First-principles data

r²SCAN predicts that a (110)-oriented MgAgAs-type TmAuSn surface (4.7-Å-thick slab) has a net magnetic moment μ of 0.57 Bohr magnetons per atom.